Simulation summary

HSE06 on r²SCAN geometries gives a Ga atom (neighbours O at 1.80, 1.83, 1.85 and 1.86 Å; nearest metal In at 2.98 Å; 4.4 Å from the defect) at an O vacancy (charge +1; the missing O was bonded to 2 Ga and 1 Zn; nearest metals Ga at 1.8 Å, Zn at 2.1 Å, Ga at 2.7 Å, Zn at 3.1 Å and Zn at 3.6 Å) in low-density amorphous InGaZnO4 (5.24 g/cm³) (remark: not checked against measurements; a learned potential made the glass; this method's Ga and In couplings were 30 to 70% too small in two measured radicals; the isotropic part lacks core polarization; this form is never the stable one in HSE06) a ⁶⁹Ga isotropic hyperfine coupling constant of 56.6 MHz, a smallest-magnitude principal value of the ⁶⁹Ga hyperfine tensor of 54.0 MHz, a ⁶⁹Ga hyperfine tensor eigenvalue of second-largest magnitude of 54.3 MHz and a largest-magnitude principal value of the ⁶⁹Ga hyperfine tensor of 61.5 MHz.

LAK on r²SCAN geometries gives a Ga atom (neighbours O at 1.84, 1.84, 1.87 and 1.89 Å; nearest metal Ga at 3.11 Å; 2.43 Å from the defect) at interstitial H (charge 0; as unbonded H; nearest metals Ga at 2.4 Å, Ga at 2.4 Å, Ga at 2.5 Å, Ga at 2.7 Å and Ga at 3.0 Å) in amorphous Ga2O3 (a-Ga2O3) (remark: a learned potential made the glass; the isotropic part lacks core polarization; this form is never the stable one in HSE06) a ⁶⁹Ga isotropic hyperfine coupling constant of -54.3 MHz, a smallest-magnitude principal value of the ⁶⁹Ga hyperfine tensor of -51.8 MHz, a ⁶⁹Ga hyperfine tensor eigenvalue of second-largest magnitude of -55.3 MHz and a largest-magnitude principal value of the ⁶⁹Ga hyperfine tensor of -55.9 MHz.